Calculated properties

At the r²SCAN level, Zr35WReAl17C18 (P3m1) shows a density ρ of 5.71 g cm⁻³, a formation energy with respect to competing phases of 88 meV/atom, an atomization energy per atom of 6.43 eV per atom and a DOS at EF of 0.36 per eV per atom.
At the r2SCAN, from the Fermi surface level, Co3Be2Si (P-3m1) shows a mean plasma frequency of 5.30 eV.
At the r2SCAN+rVV10 level, CoTe3 (P2/m) shows a bulk modulus B0 of 48 GPa.
According to r²SCAN, RhIrP (P42/mmc) has a density ρ of 12.83 g cm⁻³, a formation energy with respect to competing phases of -1 meV/atom, an atomization energy per atom of 5.98 eV per atom and a DOS at EF of 0.27 per eV per atom.
At the HSE06 level, Li2Mg3F8 (P43212) shows a calculated bandgap energy of 8.86 eV.
According to r2SCAN+rVV10, BiHf7Si7BO32 (Pmm2) has a volume of 10.6 Å³ per atom.
At the r²SCAN level, the (01-1) surface of Y6CdTcSi8O28 (P1) (remark: may be polar) shows a surface energy per unit area of 1.22 J/m².
At the HSE06 level, CaYAlO4 (Pnma) shows a calculated bandgap energy of 5.64 eV.
At the r²SCAN level, Li2Mo3Se4 (R-3) shows a heat of formation of -0.88 eV per atom.
According to r²SCAN, the (100) surface of CeZr2N4 (Pnma) has a surface energy per unit area of 1.55 J/m².
At the r²SCAN level, Ru2TiAl (I4/mmm) shows a density ρ of 8.31 g cm⁻³, a formation energy with respect to competing phases of -3 meV/atom, an atomization energy per atom of 6.05 eV per atom and a DOS at EF of 0.77 per eV per atom.
At the r²SCAN level, RhIrGe (Pnma) shows a calculated bandgap energy of 0.00 eV.
According to r²SCAN, the (0001) surface of Ba24Ir(BO3)8P7 (P3m1) (remark: may be polar) has a surface energy per unit area of 0.60 J/m².
According to PBEsol, ReOs3 (P63/mmc) has a heat of formation of -0.08 eV per atom.
According to an estimate of Ce³⁺'s light (r2SCAN+U ΔSCF and a learned potential's force constants, scaled to measurement), CaMg7O8 (Fm-3m) has an est. Ce(III) 5d-to-4f transition energy in emission of 2.58 eV.
At the r²SCAN level, Sc5As4S2 (C2/m) shows a magnetization M of 0.00 μB per atom.
At the r2SCAN+rVV10 level, the (11-1) surface of Li16Zn8Al16Se39 (P1) (remark: perhaps lowered by a distortion) shows a surface energy per unit area of 0.67 J/m².
According to r²SCAN, ScAl (Pm-3m) (remark: the magnetic order is undecided) has a magnetization M of 0.04 μB per atom.
At the r2SCAN, initial state alone level, BaPdPt2 (P63/mmc) (element: Pd) shows an average Pd 3d5/2 binding energy in the initial-state approximation of 334.92 eV and a maximum Pd 3d5/2 BE difference between sites (initial-state estimate) of 0.55 eV.
At the r²SCAN level, the (10-10) surface of Hf2BP (P63/mmc) shows a workfunction of 4.65 eV.
According to r²SCAN, the (110) surface of Fe2Ga (I4/mmm) has a surface energy per unit area of 1.64 J/m².
At the the study of a defect (r2SCAN, against HSE06's band edges, with one trapped carrier's self-interaction removed) level, In on Ti's site in Bi2TiO5 (Cmc21) shows an E_form (mid-gap Fermi level, growth conditions favoring the defect) of 0.53 eV.
According to r²SCAN, Ga2SnO4 (Ama2) has a modulus of rigidity (G) of 24 GPa and an E-modulus of 64 GPa.
At the HSE06 level, KCuHfSe3 (Cmcm) shows a magnetization M of 0.00 μB per atom.